Calculated properties

In₂Ga₂PAs₃ in No. 216
functional: DFT (LDA)
remark: doubtful: it includes the strain energy of another functional's geometry
energy relative to the Cmm2 order: 10.43 meV/atom

Ga₂In₂P₃As in No. 119
functional: optB88-vdW
remark: doubtful: it includes the strain energy of another functional's geometry
energy relative to the Cmm2 order: 12.25 meV/atom